First-principles data

[r2SCAN+rVV10] bare W(110), HfCl4 adsorbed on a full inhibitor layer of benzoic acid (bound by PhCOOH → C7H5O2* + ½ H2; 2.0 per nm²), less one molecule per cell,, 1.48 nm² cell: shortest distance from the molecule's Cl to the surface's W = 2.56 Å, shortest distance from the molecule's Hf to the surface's W = 2.54 Å, vertical distance of the precursor's Hf above the undisturbed layer's highest heavy atom = 0.1 Å, Bader net charge of the adsorbate = -0.84 e